TiAl [Pmma] | r2SCAN | interband ε2 (3 eV): 17 | interband ε2 (5 eV): 10
MgSn<sub>3</sub> [Pm-3m, No. 221] | r2SCAN | interband ε2 (3 eV): 10 | interband ε2 (5 eV): 1.7
La<sub>2</sub>AgSb<sub>4</sub> [P-4m2, No. 115] | r2SCAN+rVV10 | interband ε2 (3 eV): 13 | interband ε2 (5 eV): 8.0
HfPd<sub>4</sub>Pt<sub>4</sub> [I4/mmm, No. 139] | r2SCAN | interband ε2 (3 eV): 16 | interband ε2 (5 eV): 6.5
Hf<sub>7</sub>B<sub>6</sub>CN<sub>2</sub> [Cmmm, No. 65] | r2SCAN | interband ε2 (3 eV): 13 | interband ε2 (5 eV): 7.2
CaY4Bi5 [Immm] | r2SCAN+rVV10 | interband ε2 (3 eV): 12 | interband ε2 (5 eV): 8.4
Ca<sub>3</sub>Ni<sub>4</sub>Si<sub>4</sub> [I-43m, No. 217] | r2SCAN | interband ε2 (0.5 eV): 45 | interband ε2 (0.75 eV): 19 | interband ε2 (1 eV): 14 | interband ε2 (1.25 eV): 15 | interband ε2 (1.5 eV): 20 | interband ε2 (2 eV): 20
Ba6RhPdIn [P312] | r2SCAN | interband ε2 (0.5 eV): 44 | interband ε2 (0.75 eV): 35 | interband ε2 (1 eV): 19 | interband ε2 (1.25 eV): 15 | interband ε2 (1.5 eV): 13 | interband ε2 (2 eV): 9.3
BaScMgSn<sub>2</sub> [I-4m2, No. 119] | r2SCAN | interband ε2 (0.5 eV): 2.8 | interband ε2 (0.75 eV): 9.7 | interband ε2 (1 eV): 22 | interband ε2 (1.25 eV): 18 | interband ε2 (1.5 eV): 15 | interband ε2 (2 eV): 16
YMgPt<sub>2</sub> [P4/mmm, No. 123] | r2SCAN | interband ε2 (0.5 eV): 78 | interband ε2 (0.75 eV): 52 | interband ε2 (1 eV): 33 | interband ε2 (1.25 eV): 16 | interband ε2 (1.5 eV): 19 | interband ε2 (2 eV): 9.5
Y<sub>2</sub>Ni<sub>2</sub>Rh<sub>5</sub>Zn [P4/mbm, No. 127] | r2SCAN | interband ε2 (3 eV): 12 | interband ε2 (5 eV): 7.6
SrSn<sub>2</sub>As<sub>2</sub> [R-3m, No. 166] | r2SCAN+rVV10 | interband ε2 (3 eV): 26 | interband ε2 (5 eV): 6.1
Ti2NiPdCu2Ga2 [P-4m2] | r2SCAN | interband ε2 (3 eV): 14 | interband ε2 (5 eV): 10
CaSc2Au4Al [R-3m] | r2SCAN | interband ε2 (3 eV): 9.4 | interband ε2 (5 eV): 6.7
Ba2MgZnBi4 [I-4m2] | r2SCAN+rVV10 | interband ε2 (3 eV): 15 | interband ε2 (5 eV): 7.5
LiRh<sub>2</sub>Ge [Fm-3m, No. 225] | r2SCAN | interband ε2 (3 eV): 9.9 | interband ε2 (5 eV): 6.9
YZr<sub>3</sub>Ru<sub>4</sub> [R-3m, No. 166] | r2SCAN | interband ε2 (0.5 eV): 15 | interband ε2 (0.75 eV): 22 | interband ε2 (1 eV): 21 | interband ε2 (1.25 eV): 25 | interband ε2 (1.5 eV): 31 | interband ε2 (2 eV): 19
Ta<sub>14</sub>WRu [Cmmm, No. 65] | r2SCAN | interband ε2 (3 eV): 16 | interband ε2 (5 eV): 14
Rh3Zn2Ge [P-3m1] | r2SCAN | interband ε2 (0.5 eV): 51 | interband ε2 (0.75 eV): 20 | interband ε2 (1 eV): 20 | interband ε2 (1.25 eV): 20 | interband ε2 (1.5 eV): 21 | interband ε2 (2 eV): 18
ScRhIrGa [Pmmm, No. 47] | r2SCAN | interband ε2 (3 eV): 14 | interband ε2 (5 eV): 15
ScMgZr<sub>2</sub> [Pmm2, No. 25] | r2SCAN | interband ε2 (3 eV): 14 | interband ε2 (5 eV): 5.1
NbVCrMn [F-43m, No. 216] | r2SCAN | interband ε2 (0.5 eV): 74 | interband ε2 (0.75 eV): 29 | interband ε2 (1 eV): 26 | interband ε2 (1.25 eV): 29 | interband ε2 (1.5 eV): 29 | interband ε2 (2 eV): 29
ordered Zr<sub>3</sub>In<sub>0.25</sub>Al<sub>0.75</sub> [P4/mmm, No. 123] | r2SCAN | interband ε2 (0.5 eV): 72 | interband ε2 (0.75 eV): 64 | interband ε2 (1 eV): 51 | interband ε2 (1.25 eV): 38 | interband ε2 (1.5 eV): 31 | interband ε2 (2 eV): 21
BaNdMn<sub>2</sub>O<sub>5</sub> [P4/mmm, No. 123] | r2SCAN+U | interband ε2 (0.5 eV): 0.00 | interband ε2 (0.75 eV): 0.00 | interband ε2 (1 eV): 0.00 | interband ε2 (1.25 eV): 0.23 | interband ε2 (1.5 eV): 0.23 | interband ε2 (2 eV): 0.10